Computed values

Crystal  Space group  Method  Net moment [μB/atom]
Co6GaGe  P4/mmm  DFT (r2SCAN)  1.16
TaGe2  P6222  r²SCAN+rVV10  0.00
orthorhombic Ca3AsN  -  DFT (r2SCAN)  0.00
α-molybdenum disilicide  -  DFT (r2SCAN)  0.00
θ-alumina  C2/m  DFT (r2SCAN)  0.00
La2TiO5  Pnma  DFT (r2SCAN)  0.00
rhombohedral Pb2TeSe  R-3m  r²SCAN+rVV10  0.00
defect chalcopyrite zinc gallium telluride  -  r²SCAN+rVV10  0.00